| crystal | space group | system | method | remark | result |
|---|---|---|---|---|---|
| CdInF3 | P4/nmm | Na-for-Cd substitution | a hydrogen-like model (on r²SCAN+rVV10's band mass) | a hydrogen-like estimate | dopant acceptor level above the VBM 0.03 eV; ionization energy of the deepest defect level, measured from the nearer band edge 0.03 eV |
| GaNbSi22O48 | C2 | - | derived from HSE06, and from the study of self-trapping (r²SCAN+rVV10, with the carrier's self-interaction removed), with any spin-orbit correction | - | calculated conduction band minimum relative to the small hole polaron level, with any spin-orbit correction to Eg 2.32 eV |
| K2Mg5SnO8(10-14) slab | R-3m | - | band alignment in G0W0 (on r²SCAN's bands) | a learned potential puts a cut that couldn't be used 0.32 J/m² lower | ionisation potential of the most stable crystal face from one-shot GW 5.36 eV; depth of the G0W0 quasiparticle conduction band edge below the vacuum level -0.06 eV |
| Cs4Cd6S9 | P1 | - | r2SCAN | - | modulus of rigidity 9 GPa; Young's modulus E 23 GPa |
| Cu16In8Al8GeS31 | P1 | - | r²SCANh | - | calculated band-gap energy (incl. SOC) 0.77 eV; theoretical density 4.19 g/cm³; decomposition energy ΔEd (compound minus competing phases) 39 meV atom⁻¹ |
| Ba2Cd3O5 | C2/m | gap: HSE06, wavelength: 589, thickness: 500 | r²SCAN with independent particles and HSE06's gap, at 589 nm | - | refractive index n at 589 nm (below the direct band gap) 2.21; Δn at 589 nm (for hν < direct Eg) 0.042 |
| Zr2AlSi2 | Immm | - | r2SCAN | - | theoretical density 5.14 g/cm³; decomposition energy ΔEd (compound minus competing phases) 4 meV atom⁻¹; crystal binding energy relative to isolated atoms 5.65 eV/atom; total DOS at the Fermi energy 0.41 per eV per atom |
| GdIn31O48 | R-3 | - | r²SCANh | - | theoretical density 7.13 g/cm³; decomposition energy ΔEd (compound minus competing phases) 7 meV atom⁻¹ |